Computed values

[DD-PBE0 on HSE06 geometries] magnesia, Ga–Ga defect pair (Ga_Mg–Ga_Mg), charge -1, spin 1/2, about C2h symmetry, nucleus: Mg with 6 O at 2.07 to 2.12 Å, 4.23 Å from the atom with the most spin, mean of 2 alike (remark: this charge is never the stable one): C_Q(²⁵Mg) = -2.11 MHz, spin-up minus spin-down electron count in the atom's Voronoi cell = 0.004 electrons